Computed values

crystal, symmetry, system, functional, Bader charge on Mg for defect charge state q = -1 [e]
Al2SbAs, "P-4m2, no. 115", "magnesium substituting for aluminum, atomically ordered alloy", r²SCAN+rVV10, 1.57